First-principles data

According to HSE, a Ba_i center in barium digermanate (space group Cmce) has a (+1/+2) CTL above the VBM of 2.36 eV, a (+1/+2) CTL below the CBM of 1.55 eV, a (0/+1) CTL above the VBM of 2.78 eV and a (0/+1) CTL below the CBM of 1.13 eV.

At the HSE level, a F_i center in barium fluorotitanate (space group R-3m) shows a (0/+1) CTL above the VBM of 1.42 eV, a (0/+1) CTL below the CBM of 5.30 eV, a (−1/0) CTL above the VBM of 2.35 eV and a (−1/0) CTL below the CBM of 4.36 eV.

At the DD-RSH-CAM level, a Si_Ga center in La3Ga5SnO14 (space group P321) (Wyckoff position 2d (1/3, 2/3, 0.47)) (remark: By its imaginary polar vibration the perfect crystal would distort at 0 K, and these numbers are for the undistorted form) shows a (0/+1) CTL above the VBM of 6.63 eV and a (0/+1) CTL below the CBM of 0.00 eV.

At the r2SCAN with HSE06 band edges level, a Li_Mg center in AgMg2GaS4 (space group I-42m) (remark: further charges may be stable) shows a (−1/0) CTL above the VBM of 0.85 eV and a (−1/0) CTL below the CBM of 2.42 eV.

At the r2SCAN+rVV10 with HSE06 band edges level, interstitial H in KDyS2 (space group R-3m) (remark: 4f levels left out) shows a (−1/+1) CTL above the VBM of 2.07 eV and a (−1/+1) CTL below the CBM of 1.15 eV.

At the PBE0 level, Hf_Al-Ti_Al in aluminium nitride shows a (+1/+2) CTL above the VBM of 3.22 eV, a (0/+1) CTL above the VBM of 4.53 eV and a (−1/0) CTL above the VBM of 5.42 eV.

According to DD-RSH-CAM, a V_O center in Sr4SbAsO (space group I4mm) (remark: further charges may be stable) has a (+1/+2) CTL above the VBM of 0.35 eV, a (+1/+2) CTL below the CBM of 1.60 eV, a (0/+1) CTL above the VBM of 1.68 eV and a (0/+1) CTL below the CBM of 0.27 eV.

According to r2SCAN+rVV10 with HSE06 band edges, a Li_Sr center in Rb2SrThS4 (space group P2/m) has a (+1/+3) CTL above the VBM of 0.31 eV, a (+1/+3) CTL below the CBM of 2.90 eV, a (0/+1) CTL above the VBM of 0.88 eV, a (0/+1) CTL below the CBM of 2.32 eV, a (−1/0) CTL above the VBM of 0.98 eV and a (−1/0) CTL below the CBM of 2.22 eV.

According to r²SCAN, As_C-Mg_C in carbon (space group Fd-3m) has a (0/+1) CTL above the VBM of 1.88 eV and a (−1/0) CTL above the VBM of 2.80 eV.

According to r2SCAN with HSE06 band edges, Al on Si's site in RbAlSiO4 (space group Pna21) (remark: further charges may be stable) has a (−1/0) CTL above the VBM of 2.38 eV and a (−1/0) CTL below the CBM of 3.87 eV.

At the HSE level, interstitial Ag in delafossite AgScO2 (space group R-3m) shows a (0/+1) CTL above the VBM of 2.76 eV, a (0/+1) CTL below the CBM of 0.76 eV, a (−1/0) CTL above the VBM of 3.03 eV and a (−1/0) CTL below the CBM of 0.48 eV.

At the r2SCAN with HSE06 band edges level, a V_O center in lanthanum rhodium oxide (space group Pnma) (on the 8d position, fractional coordinates 0.2, 0.55, 0.7) (remark: further charges may be stable) shows a (−1/0) CTL above the VBM of 1.44 eV and a (−1/0) CTL below the CBM of 0.69 eV.

At the r2SCAN with HSE06 band edges level, Li on Be's site in HgBeS2 (space group I-42d) (remark: further charges may be stable) shows a (−1/+3) CTL above the VBM of 0.35 eV and a (−1/+3) CTL below the CBM of 2.15 eV.

At the PBE0 level, Mg_B-H_i in cubic boron nitride shows a (0/+1) CTL above the VBM of 0.35 eV and a (−2/0) CTL above the VBM of 5.17 eV.

At the r2SCAN with HSE06 band edges level, an Al_Mg center in Cu2MgO4 (space group I41/a) shows a (0/+1) CTL above the VBM of 2.00 eV and a (0/+1) CTL below the CBM of 0.12 eV.

At the HSE level, an O_i center in K3MnCrO8 (space group R3m) shows a (+1/+2) CTL above the VBM of 0.11 eV, a (+1/+2) CTL below the CBM of 1.94 eV, a (0/+1) CTL above the VBM of 1.13 eV and a (0/+1) CTL below the CBM of 0.92 eV.

According to r2SCAN with HSE06 band edges, a V_Na center in NaY(PO4)F (space group C2/m) (remark: further charges may be stable) has a (−1/0) CTL above the VBM of 1.62 eV and a (−1/0) CTL below the CBM of 5.90 eV.

According to HSE, an Al_Mg center in Sr2MgSb2 (space group Cmc21) has a (0/+1) CTL above the VBM of 1.34 eV and a (0/+1) CTL below the CBM of 0.02 eV.

At the HSE level, a Pr_i center in Rb3Pr3P4S16 (space group P-1) (remark: further charges may be stable; 4f levels left out) shows a (−3/−1) CTL above the VBM of 3.09 eV and a (−3/−1) CTL below the CBM of 0.18 eV.

According to DD-RSH-CAM, I on Se's site in CuP2Se (space group Pbca) has a (0/+1) CTL above the VBM of 0.69 eV and a (0/+1) CTL below the CBM of 0.83 eV.

At the r²SCAN level, F on O's site in alpha-quartz SiO2 (space group P3221) shows a (−1/+1) CTL above the VBM of 4.31 eV.

According to HSE, a Li_Sr center in strontium tin oxide (space group Cmcm) (remark: further charges may be stable) has a (0/+1) CTL above the VBM of 0.33 eV, a (0/+1) CTL below the CBM of 3.79 eV, a (−1/0) CTL above the VBM of 0.77 eV and a (−1/0) CTL below the CBM of 3.35 eV.

At the HSE level, a N_O center in BaSr4Au2O8 (space group I4/mmm) shows a (0/+1) CTL above the VBM of 1.06 eV, a (0/+1) CTL below the CBM of 1.96 eV, a (−1/0) CTL above the VBM of 2.20 eV and a (−1/0) CTL below the CBM of 0.82 eV.

At the r2SCAN with HSE06 band edges level, a Sn_Sr center in SrSnV2O8 (space group C2/c) (remark: further charges may be stable) shows a (0/+2) CTL above the VBM of 2.43 eV and a (0/+2) CTL below the CBM of 2.42 eV.